According to DD-RSH-CAM+SOC, orthorhombic Ga2Al3As4Sb (No. 44) has a theoretical largest gap near EF of 1.396 eV and a theoretical ε(lowest unoccupied) − ε(highest occupied) of 1.396 eV.
According to DFT (r2SCAN), neutral antisite Se on the Hg sublattice (site 3 of 3) in trigonal Cd2Hg3ZnSe6 (cadmium mercury zinc selenide) (No. 156) (36-atom host supercell) has a theoretical largest gap near EF of 0.367 eV and a theoretical ε(lowest unoccupied) − ε(highest occupied) of 0.367 eV.